compound & space group & theory & enthalpy of mixing ΔH$_{mix}$ from the C2/m end members YAl$_5$N$_6$ and InAl$_5$N$_6$ [meV per atom] \\
\hline
YInAl10N12 & P-1 & DFT-PBE & -5.361 \\